Computed values

scalar-relativistic Hartree-Fock predicts that an isolated pair of neutral K and Tl atoms (lowest electronic state found, relative to the separate atoms) (remark: not checked against measurements) has a V(r = 0.7 Å) of 724.7 eV, a V(r = 0.8 Å) of 439.8 eV and a V(r = 0.9 Å) of 278.2 eV.
harmonic transition-state theory on RPBE//rev-vdW-DF2 predicts that CH2CO* → CHCO* + H* on W(110) has a log10 of the forward rate constant in s⁻¹ at 200 °C of 9.3, a log10 of the forward rate constant in s⁻¹ at 300 °C of 10.0, a log10 of the forward rate constant in s⁻¹ at 400 °C of 10.5, a log10 of the reverse reaction rate per site in s⁻¹ at unit coverages and 300 °C of 2.2 and a log10 of the reaction probability per gas-surface collision at 300 °C of 0.0.
one-shot HSE06 on r2SCAN+rVV10 orbitals and geometries gives a free-standing (001) film of 6 cation layers cut from monoclinic (P21/c) HfO2 (with 1 × (O replaced by NH) on each face per 26 Å² cell) (remark: not checked against measurements; sensitive to the arrangement of H) an IE shift vs. bare film (from bulk E_v, avg. of both faces) of -1.02 eV.
DFT (PBEsol) predicts that coherently strained V on Al(100) (remark: the same calculation in r2SCAN+rVV10 missed its lab check on wetting; the program warned about an electronic state) has an E_b per atom at 1 ML vs. free atoms (positive = bound) of 4.99 eV.
r2SCAN+rVV10 predicts that the reaction [C5H7O2]* + Ru(cymene)(chd) → [C5H7O2]Ru(cymene)* + chd (Ru(cymene)(chd) = (1,3-cyclohexadiene)(p-cymene)ruthenium) at a full inhibitor layer of acetylacetone (enol) (bound by Hacac + NH2* → C5H7O2* + NH3; 3.4 per nm²), less one molecule per cell, on a-Si3N4 slab terminated by NH2 (4.3 nm⁻²) and NH (4.3 nm⁻²) (surface cell area 1.16 nm²) (remark: not checked against measurements; a spectator ligand has slipped on or left its metal; its edge-sharing tetrahedra may be unusually reactive; one patch of a glass that a learned potential made; the slab has a lower form) has a net reaction energy with reactants and products at infinite separation of 2.12 eV.
HSE06 hybrid DFT predicts that Cu incorporated on the Ga sublattice in beta-Ga2O3 (C2/m, monoclinic) (most stable configuration of each charge state) (remark: the supercell may bias an open shell's anisotropy; not checked against measurements) has a linear strain dependence of the formation energy under in-plane biaxial tension on (001), defect charge +1, Fermi level pinned at the valence band edge of -65 meV/% and a slope of defect formation energy vs. tensile strain, uniaxial stress along [100], charge +1, Fermi level at the valence band edge of -36 meV/%.
transition-state theory on rev-vdW-DF2//r2SCAN+rVV10 gives HfCl4 adsorbed on a full inhibitor layer of butanethiol (bound by BuSH → C4H9S* + H*; 0.7 per nm²) on dehydrated a-SiO2 (1.4 free OH nm⁻², strained and exposed Si) (1.45 nm² slab cell, gas phase at 10 Pa) (remark: not checked against measurements; one patch of a glass that a learned potential made; the slab has a lower form; with estimated vibrations) a log10 of the equilibrium fractional coverage by the intact molecule at 250 °C, ignoring reactions of -5.8.
r2SCAN+rVV10 gives a wurtzite GaN (0001) slab model (space group P63mc, 3 cation layers, no substrate) (2×2 cell, adsorbates: OH⁻ (positive face) and H⁺ (negative face), coverage 3 per 35 Å² on each face) (remark: not checked against measurements) a mean cation–N bond length for 3-coordinate N on the negatively polarized surface of 1.88 Å, an avg. N Bader charge (bound to 3 cations, negative polar face) of -1.60 e, an average M–(μ_3-NH) bond length at the P− surface of 1.96 Å and a ⟨q_Bader⟩ for NH coordinated by 3 cations on the negative polar face of -1.10 e.
ωB97M-V/SMD//B3LYP-D4 gives the first transition state in the aqueous cleavage of the Si-O bond of Si(CH2SiH3)(OH)2-OSiH3 (a cluster model of a low-k film or a silane's monolayer) by acid hydrolysis with H3O⁺ (3 further explicit waters, etchant at 1 mol/L, associative path; at this point: Si-O forms and H transfer) a Wiberg bond index (WBI) for the Si-O bond to the departing group of 0.46, an intrinsic atomic orbital partial charge on the central silicon atom of 1.77 e, a leaving-oxygen IAO charge of -0.89 e and a WBI(Si–O, forming) of 0.33.
r2SCAN ΔSCF on r2SCAN+rVV10 geometries gives a surface As atom (bonded to 3 Ga, and to Mo of the adsorbate; 0.3 Å below the adsorbate-free surface's top heavy atom) beside the adsorbed product of the step MoO2Cl2 → MoO2Cl* + Cl* on bare GaAs(110) (coverage 0.74 per nm²) (remark: its lab check passed, but had no case like this; the product may have lower forms) an As 3d5/2 BE shift from the substrate signal of 0.52 eV, an initial-state term of ΔE_B(As 3d5/2) relative to the substrate line of 0.47 eV and a final-state relaxation term in BE(As 3d5/2) − BE(substrate As 3d5/2) of 0.05 eV.
transition-state theory on HSE06-D3(BJ)//r2SCAN+rVV10 predicts that MoO2Cl2 adsorbed on a full inhibitor layer of ethanol (bound by EtOH + OH* → C2H5O* + H2O; 5.4 per nm²), less one molecule per cell, on amorphous Al2O3 with 7.2 OH per nm² (1.11 nm² cell) (remark: not checked against measurements; one patch of a glass that a learned potential made; the slab has a lower form; with estimated vibrations) has an activation energy for molecular desorption from the Arrhenius equation at 400 °C of 0.93 eV, a base-10 logarithm of the rate constant for desorption of the intact molecule in s⁻¹ at 250 °C of 9.3, a base-10 logarithm of the rate constant for desorption of the intact molecule in s⁻¹ at 400 °C of 11.4 and a base-10 logarithm of the rate constant for desorption of the intact molecule in s⁻¹ at 550 °C of 12.6.
ωB97X-D3(BJ) predicts that gaseous Ni(EtCp)H⁺ (doublet, cation of: (ethylcyclopentadienyl)hydridonickel) has a Hirshfeld atomic charge of Ni of 0.43 e, a Hirshfeld charge on the EtCp ligand of 0.58 e, a Hirshfeld charge of the lone H atom attached to the central Ni atom of -0.01 e, a Hirshfeld spin population ρ_spin(Ni) of 0.87, a Hirshfeld spin population on the ethylcyclopentadienyl ligand of 0.15 and a Hirshfeld spin population of the monatomic H ligand on the central Ni of -0.02.